DFT-HSE06 gives hydrogen in an interstitial position adjacent to hydrogen in an interstitial position (H(i)–H(i)) in rutile (TiO2) (charge +1, spin 1/2, about C1 symmetry, nucleus: Ti with 6 O at 1.87 to 2.03 Å, 2.87 Å from the atom with the most spin) (remark: hardly checked against measurements for such a metal; this charge is never the stable one; much of the isotropic part may be the PAW potential's error; the orbital term is left out, and may be large) an isotropic ⁴⁷Ti hyperfine coupling a of 1.78 MHz.